Calculations on ScGaAl8N10 (Cm, no. 8) with HSE06 yield an average distance d_avg from Ga to the 4 nearest atoms of 1.961 Å and an average distance d_avg from Sc to the 4 nearest atoms of 2.058 Å.